Simulation summary

With HSE06 at r2SCAN's lattice, we obtain for Ge on Zr's site next to Si on Zr's site in monoclinic ZrO2 in P21/c (charge -2, C1 symmetry) (remark: the structure may be metastable in r2SCAN) a mean distance from Si to 4 O neighbours (for the defect's Si) of 1.643 Å.